Computed values

crystal, symmetry, method, calculated bandgap [eV]
Ir2RhCu21, P2/m, HSE12, 0.00